Formula	Symmetry	Case	Theory	Remark	Result
CaZnGe	P63mc, #186	under 0.5 GPa	HSE	doubtful: it relaxed to a cell whose proportions differ from the given one's by over 8%; without LO-TO splitting	maximum zone-center phonon frequency (no LO-TO splitting) 236 cm⁻¹
TlInCl4Br2	P1, #1	-	vdW-DF-cx	-	calculated electronic band gap 1.65 eV